Calculations on Al3BC (space group P63/mmc) with r²SCAN yield a density of 2.85 g cm⁻³ and a cohesion energy of 5.11 eV atom⁻¹.

With r²SCAN, we obtain for Cu4Be (space group I4/mmm) a density of 8.15 g cm⁻³, a formation energy with respect to competing phases of 12 meV per atom and a density of states at the Fermi level of 0.28 per eV per atom.

Calculations on BC9N2 (space group Cm) with r2SCAN+rVV10 yield a density of 2.27 g cm⁻³, a cohesion energy of 7.21 eV atom⁻¹ and a density of states at the Fermi level of 0.076 per eV per atom.

Calculations on OsW11O36 (space group P4mm) with HSE yield a density of 6.98 g cm⁻³ and a formation energy with respect to competing phases of 24 meV per atom.

With r²SCAN, we obtain for YHf2Au7 (space group P4/nmm) a density of 15.96 g cm⁻³, a formation energy with respect to competing phases of 29 meV per atom, a cohesion energy of 4.71 eV atom⁻¹ and a density of states at the Fermi level of 0.26 per eV per atom.

With r2SCAN+rVV10, we obtain for Rb2PbBr4 (space group Pbam) a density of 4.36 g cm⁻³, a formation energy with respect to competing phases of 11 meV per atom and a cohesion energy of 3.13 eV atom⁻¹.

Calculations on RbHf2N3 (space group I4/mmm) with r²SCAN yield a density of 8.60 g cm⁻³, a formation energy with respect to competing phases of 12 meV per atom and a cohesion energy of 6.18 eV atom⁻¹.

With r²SCAN, we obtain for RuB (space group P-6m2) a density of 9.24 g cm⁻³, a formation energy with respect to competing phases of -58 meV per atom, a cohesion energy of 6.60 eV atom⁻¹ and a density of states at the Fermi level of 0.25 per eV per atom.

Calculations on NaTi2N3 (space group P-3m1) with r²SCAN yield a density of 4.20 g cm⁻³, a formation energy with respect to competing phases of -67 meV per atom and a cohesion energy of 5.64 eV atom⁻¹.

Calculations on Ni9Pt (space group P2/m) with r²SCAN yield a density of 10.79 g cm⁻³, a formation energy with respect to competing phases of 49 meV per atom, a cohesion energy of 4.74 eV atom⁻¹ and a density of states at the Fermi level of 1.18 per eV per atom.

With r²SCAN, we obtain for Pd9Au2Hg2InSb2 (space group Amm2) a density of 12.31 g cm⁻³, a formation energy with respect to competing phases of 35 meV per atom, a cohesion energy of 3.60 eV atom⁻¹ and a density of states at the Fermi level of 0.24 per eV per atom.

Calculations on Rh5AgSn2 (space group C2/m) with r²SCAN yield a density of 11.47 g cm⁻³, a formation energy with respect to competing phases of 62 meV per atom, a cohesion energy of 4.80 eV atom⁻¹ and a density of states at the Fermi level of 0.78 per eV per atom.

Calculations on HgCdF4 (space group P4/mmm) with r2SCAN+rVV10 yield a density of 8.01 g cm⁻³, a formation energy with respect to competing phases of 6 meV per atom and a cohesion energy of 3.03 eV atom⁻¹.

With r²SCAN, we obtain for Hf4OsIrPd2Sn2AsTe (space group R3m) a density of 11.80 g cm⁻³, a formation energy with respect to competing phases of 114 meV per atom and a cohesion energy of 5.79 eV atom⁻¹.

Calculations on Cs2Zr9Ru12Al5Sb2 (space group P-4m2) with r²SCAN yield a density of 7.46 g cm⁻³, a formation energy with respect to competing phases of 48 meV per atom, a cohesion energy of 5.74 eV atom⁻¹ and a density of states at the Fermi level of 0.66 per eV per atom.

Calculations on In2GaAlN4 (space group R3m) with r2SCAN+rVV10 yield a density of 6.06 g cm⁻³, a formation energy with respect to competing phases of 118 meV per atom and a cohesion energy of 4.46 eV atom⁻¹.

With r2SCAN+D4, we obtain for SiSbH (space group P-3m1) a density of 3.62 g cm⁻³ and a formation energy with respect to competing phases of 145 meV per atom.

With r²SCAN, we obtain for AgNiO2 (space group Pmmn) a density of 7.60 g cm⁻³, a cohesion energy of 4.02 eV atom⁻¹ and a density of states at the Fermi level of 0.179 per eV per atom.

Calculations on SrCa3Cu4N4 (space group P-4m2) with r²SCAN yield a density of 4.58 g cm⁻³, a formation energy with respect to competing phases of 6 meV per atom and a cohesion energy of 4.19 eV atom⁻¹.

Calculations on Co3Ru (space group P-6m2) with r²SCAN yield a density of 9.97 g cm⁻³, a formation energy with respect to competing phases of 150 meV per atom, a cohesion energy of 4.97 eV atom⁻¹ and a density of states at the Fermi level of 0.63 per eV per atom.

With GGA-PBEsol, we obtain for Ba5Pt2Ga2O5 (space group I4/mmm) a density of 7.79 g cm⁻³, a formation energy with respect to competing phases of 28 meV per atom and a density of states at the Fermi level of 0.14 per eV per atom.

With r²SCAN, we obtain for Ti2GaGeSbTe (space group P-4m2) a density of 7.01 g cm⁻³, a cohesion energy of 3.98 eV atom⁻¹ and a density of states at the Fermi level of 0.506 per eV per atom.

Calculations on TiTe (space group P-6m2) with GGA-PBEsol yield a density of 7.14 g cm⁻³, a formation energy with respect to competing phases of 48 meV per atom and a density of states at the Fermi level of 0.24 per eV per atom.

With r2SCAN+rVV10, we obtain for Be4AsPI2 (space group I-42m) a density of 4.11 g cm⁻³, a formation energy with respect to competing phases of 111 meV per atom and a cohesion energy of 3.43 eV atom⁻¹.